At the a collision-limit estimate on r2SCAN-D4//PBE0-D3(BJ) level, the gas-phase reaction WCl5I → WCl5 + I (remark: not checked against measurements; spin-orbit coupling is treated only roughly) shows a log10 of an upper bound on the high-pressure rate constant in s⁻¹ (200 °C) of 6.4, a log10 of an upper bound on the high-pressure rate constant in s⁻¹ (300 °C) of 8.2 and a log10 of an upper bound on the high-pressure rate constant in s⁻¹ (400 °C) of 9.4.
According to a collision-limit estimate on PBE0-D3(BJ), the gas-phase reaction NbCl4(NEt2) → NbCl4 + NEt2 (remark: not checked against measurements) has a log10 of an upper bound on the high-pressure rate constant in s⁻¹ (200 °C) of -6.0, a log10 of an upper bound on the high-pressure rate constant in s⁻¹ (300 °C) of -1.5 and a log10 of an upper bound on the high-pressure rate constant in s⁻¹ (400 °C) of 1.7.
According to a collision-limit estimate on ωB97M(2)//PBE0-D3(BJ), the gas-phase reaction WCl5Br → WCl5 + Br (remark: not checked against measurements; spin-orbit coupling is treated only roughly) has a log10 of an upper bound on the high-pressure rate constant in s⁻¹ (200 °C) of 1.3, a log10 of an upper bound on the high-pressure rate constant in s⁻¹ (300 °C) of 4.0 and a log10 of an upper bound on the high-pressure rate constant in s⁻¹ (400 °C) of 5.9.
At the a collision-limit estimate on CCSD(T)//PBE0-D3(BJ) level, the gas-phase reaction Al(NEt2)3 → Al(NEt2)2 + NEt2 (remark: not checked against measurements) shows a log10 of an upper bound on the high-pressure rate constant in s⁻¹ (200 °C) of -21.7, a log10 of an upper bound on the high-pressure rate constant in s⁻¹ (300 °C) of -14.3 and a log10 of an upper bound on the high-pressure rate constant in s⁻¹ (400 °C) of -9.1.
According to a collision-limit estimate on ωB97M(2)//PBE0-D3(BJ), the gas-phase reaction MoF4 → MoF3 + F (remark: not checked against measurements) has a log10 of an upper bound on the high-pressure rate constant in s⁻¹ (200 °C) of -31.5, a log10 of an upper bound on the high-pressure rate constant in s⁻¹ (300 °C) of -23.0 and a log10 of an upper bound on the high-pressure rate constant in s⁻¹ (400 °C) of -17.1.
According to a collision-limit estimate on PBE0-D3(BJ), the gas-phase reaction CoCl2(CO) → CoCl2 + CO (remark: not checked against measurements; a ground state's spin is unsure) has a log10 of an upper bound on the high-pressure rate constant in s⁻¹ (200 °C) of 10.9, a log10 of an upper bound on the high-pressure rate constant in s⁻¹ (300 °C) of 11.8 and a log10 of an upper bound on the high-pressure rate constant in s⁻¹ (400 °C) of 12.4.
According to a collision-limit estimate on PBE0-D3(BJ), the gas-phase reaction SnMe3Ph → SnMe3 + Ph (remark: not checked against measurements) has a log10 of an upper bound on the high-pressure rate constant in s⁻¹ (200 °C) of -16.6, a log10 of an upper bound on the high-pressure rate constant in s⁻¹ (300 °C) of -10.4 and a log10 of an upper bound on the high-pressure rate constant in s⁻¹ (400 °C) of -6.1.
According to a collision-limit estimate on PBE0-D3(BJ), the gas-phase reaction Sr(thd)2 → Sr(thd) + thd (thd: 2,2,6,6-tetramethyl-3,5-heptanedionato) (remark: not checked against measurements) has a log10 of an upper bound on the high-pressure rate constant in s⁻¹ (200 °C) of -32.0, a log10 of an upper bound on the high-pressure rate constant in s⁻¹ (300 °C) of -22.6 and a log10 of an upper bound on the high-pressure rate constant in s⁻¹ (400 °C) of -16.0.